DFT results

We ran rev-vdW-DF2 on the reaction Ru(dmbd)(CO)3* → Ru(CO)3* + dmbd* on Ru(0001) precovered with 7.5 H per nm² (1.59 nm² cell, dmbd: 2,3-dimethylbutadiene) (remark: this method missed its lab check on clean surfaces' barriers; a ligand is bound by another atom than usual; DFT didn't follow the whole path) and found that its forward barrier Ea,fwd, referenced to the adsorbed reactant is 1.35 eV.